LaZnPO (P4/nmm), (101) surface, 10.9 Å film by r2SCAN meta-GGA → γ$_{surf}$ 0.89 J m-2
NaAgIn$_2$Te$_4$ (I$\bar{4}$2m), (100) surface plane, 12.8 Å thick by r2SCAN+rVV10 → IP 4.99 eV
Pt7In (Fm-3m) by OFR2 → D(E) averaged from about 0.4 eV below to about 0.4 eV above E$_F$ 1.024 states/eV per atom
Mg$_6$SiO$_8$ (Fm$\bar{3}$m) by HSE06 hybrid DFT → calculated largest gap near E$_F$ 6.857 eV, calculated occupied-unoccupied gap 6.857 eV